Calculated properties

| crystal | case | method | remark | initial-state contribution to the Hf 4f core-level shift relative to the average line inside defect-free monoclinic HfO2 [eV] | final-state relaxation contribution to the Hf 4f BE shift relative to the average for atoms inside pristine monoclinic HfO2 [eV] |
|---|---|---|---|---|---|
| monoclinic HfO2(001)/amorphous SiO2 stack | Hf atom (bonded to 6 O at 2.10 to 2.52 Å and 1 Hf at 3.81 Å; 1.9 Å from the defect's centre; 1.4 Å into the monoclinic HfO2 from the interface) at an O vacancy (charge -1; spin moment 1 μB; 1.5 Å into the monoclinic HfO2 from the interface) in a stack | PBEsol ΔSCF on HSE06 geometries | atoms' shifts narrowly missed their lab check; one small model of the interface; the frozen core made Hf's shifts 21% too large in test molecules | -0.25 | -0.74 |